DFT results

We ran MS2 on NiAg (space group R-3m, #166) and found that its average Fermi velocity is 3.200 10⁵ m/s. We ran GGA-PBE on InLiO (space group P4/mmm, #123) and found that its average volume per atom is 13.8 Å³ per atom.